InSc2H2 (space group I4/mmm)
functional: r2SCAN
phonon-limited resistivity at 300 K: 20 μΩ cm

SrBaAs2 (space group P6_3/mmc)
functional: r2SCAN+rVV10
formation energy: -1.3 eV per atom

Hf3AlN2 (space group P6_3/mmc)
functional: r2SCAN
volume: 14 Å³ per atom

PbPd (space group Pm-3m), wavelength: 800, thickness: 10
functional: PBEsol, for the best-conducting or the mean polarisation
energy of the lowest plasmon for the best-conducting or the mean polarisation: 10.66 eV

Al4InK3Te8 (space group Cc)
functional: r2SCAN
volume: 36 Å³ per atom

Rh3Ru3Ge8 (space group C2)
functional: PBEsol
lowest plasma frequency of any direction: 1.81 eV
highest plasma frequency of any direction: 2.24 eV
root-mean-square Fermi velocity: 2.33 10⁵ m/s
resistivity times mean free path: 31.4 10⁻¹⁶ Ω m²
resistivity times mean free path, along the best axis: 27.0 10⁻¹⁶ Ω m²
resistivity times mean free path, along the worst axis: 37.3 10⁻¹⁶ Ω m²

UCo2O6 (space group P-31m)
functional: r2SCAN, from the elastic constants
longitudinal sound speed of a polycrystal: 6.73 km/s
shear sound speed of a polycrystal: 3.38 km/s
Debye temperature from the elastic constants: 515 K

YSb2O4I (space group P4/mmm)
functional: r2SCAN
density: 6.25 g/cm³
cohesive energy: 4.76 eV/atom